Computed values

Calculations on one H2 molecule on free-standing graphene with a divacancy rebuilt as three pentagons and three heptagons with rev-vdW-DF2 on r2SCAN+rVV10 geometries (remark: r2SCAN+rVV10 missed its lab check on the few such cases measured; one such state, which may not be the lowest) yield an energy relative to the free gas (dissociated and chemisorbed) of -0.18 eV.